Computed values

[r²SCAN] FeIr₆V in No. 123: density of states at the Fermi energy including spin-orbit interaction = 0.84 per eV per atom, atomization energy per atom with SOC = 6.27 eV/atom
[r2SCAN+rVV10] BrCuI₃In in No. 1: electron effective mass at 5° from [11̄0] = 0.33 m0, electron effective mass at 4° from [110] = 0.48 m0, electron effective mass at 6° from the normal to the ab plane = 0.62 m0
[r²SCAN] Ba₂F₈KTl in No. 10: barium 5p occupation number per atom = 5.9, occupied Ba 5p band centre relative to the VBM = -8.69 eV, fluorine 2p occupation number per atom = 5.7, occupied F 2p band centre relative to the VBM = -1.45 eV
[HSE06] TlBiBr4 in C2/c: calculated VBM–CBM gap = 3.4 eV
[r²SCAN] Ba₂PtRh in No. 38: minimum Rh–Pt interatomic distance = 2.54 Å, minimum Ba–Rh interatomic distance = 3.04 Å, minimum Ba–Pt interatomic distance = 3.15 Å
[r2SCAN + spin-orbit coupling] Pt₂TiV in No. 123: V orbital moment for magnetization along the c axis = 0.003 Bohr magnetons, orbital contribution to the V magnetic moment with spins oriented along the a axis = 0.004 Bohr magnetons
[r2SCAN+U] Mn3Sn(PO4)4 in Pm: hole effective mass along [010] = 1.4 m0, hole mass parallel to the c-axis = 15 m0
[r2SCAN+rVV10] AuBi₆Pt in No. 148: platinum 5d occupation number per atom = 9.0, centroid of the occupied Pt 5d PDOS (E_F = 0) = -3.55 eV, gold 5d occupation number per atom = 9.6, centroid of the occupied Au 5d PDOS (E_F = 0) = -4.95 eV, bismuth 6s occupation number per atom = 1.9, centroid of the occupied Bi 6s PDOS (E_F = 0) = -10.91 eV
[r2SCAN+U] Ag₂F₈GaNi in No. 10: average volume per atom = 13 Å³ per atom
[r²SCAN] Cu₄MnTiZn₂ in No. 123: zinc 3d occupation number per atom = 10, centroid of the occupied Zn 3d PDOS (E_F = 0) = -7.38 eV
[r2SCAN+rVV10] C₁₁H₁₇NO₅ in No. 4: average volume per atom = 9 Å³ per atom
[r2SCAN+rVV10] BaNiSb₂ in No. 63: bulk modulus B = 63 GPa
[r²SCAN] Ba₃Dy₄O₉ in No. 155: shear modulus of elasticity = 51.3 GPa, Young's modulus (Y) = 134 GPa, Poisson's ratio = 0.30, density = 7.35 g/cc, bulk modulus under hydrostatic loading = 113 GPa, universal anisotropic index = 0.33
[r2SCAN + spin-orbit coupling] Rb2ZrF6 in P-3m1: valence-band spin splitting = 0.00 meV, coefficient α of the SOC-induced valence-band spin splitting = 0.00 eV Å, CB split-off energy = 0.090 eV, conduction band spin-splitting energy = 0.00 meV, coefficient α of the linear-in-k spin splitting in the conduction band = 0.00 eV Å
[r²SCAN] Ac₂InS₆Sc in No. 14: E_above_hull = 3 meV per atom, E_coh = 5.16 eV/atom, density = 5.50 g/cc, formation energy with SOC = -2.037 eV/atom
[r2SCAN+U+rVV10 shifted to the HSE06 gap] Cl₆CoRbY in No. 5: long-wavelength refractive index = 1.67, ε_∞ = 2.79, optical constant n at 589 nm = 1.69, optical birefringence (λ → ∞) = 0.019, Δn at 589 nm = 0.021, Abbe no. = 40